## GaAs in F-43m, in shear on (110) along [001], other stresses relaxed
r2SCAN meta-GGA results
shortest Ga–As bond length at peak stress among bonds present in the unstrained crystal: 2.4 Å
length of the longest original Ga–As bond at the stress maximum: 2.80 Å